Simulation summary

| Formula | Space group | System | Functional | Remark | Result |
|---|---|---|---|---|---|
| rhombohedral LAO | - | complex formed by a Si atom occupying an Al lattice site and a Ca atom occupying a La lattice site | hybrid DFT (HSE06) | - | binding energy for Fermi level at the valence band maximum (positive if bound) -0.10 eV; binding energy for Fermi level in the middle of the gap (positive if bound) 0.15 eV; binding energy for Fermi level at the conduction band minimum (positive if bound) 0.15 eV |
| CuNb3O8 | P21/c | Cl on O's site, site 4e at 0.15 0.07 0.45, in the growth that favours it most | r²SCAN with HSE06 band edges | further charges may be stable | midgap formation energy 2.29 eV |
| Zr6CoAu2 | P-62m, #189 | Au-197 Moessbauer spectrometry | DFT (r2SCAN) | - | quadrupole splitting ΔE_Q of Au 3.29 mm/s; principal EFG component V_zz at the Au site 31.0 ×10²¹ V/m²; Au quadrupolar asymmetry parameter η_Q 0.00 |
| Ni4RhPt4 | I4/mmm, #139 | - | r²SCAN + SOC | - | magnetocrystalline anisotropy constant -3.04 MJ/m³; MAE -0.45 meV per magnetic atom |